Computed values

* Ti3Co3Al2 (R32): HSE06 calculated band gap 0.00 eV
* Cu3Au-type PtNi3, uniaxial strain ∥ [110]: -1.5%: PBEsol average DOS within approximately ±0.2 eV of the Fermi level 1.571 states/eV per atom, average band velocity magnitude at EF 2.623 10⁵ m/s, spin polarization near EF -64.72 %, maximum local spin moment 0.747 Bohr magnetons, E_strain 2.780 meV atom⁻¹, uniaxial stress (tension positive) -4.862 GPa
* Mg4TaAg5 (No. 123): HSE06 calculated band gap 0.00 eV
* AgCuIn (P-6m2): r2SCAN lattice parameter a 4.609 Å, c lattice constant 11.15 Å, ρ 9.267 g cm⁻³, average distance from each atom to its closest neighbor 2.669 Å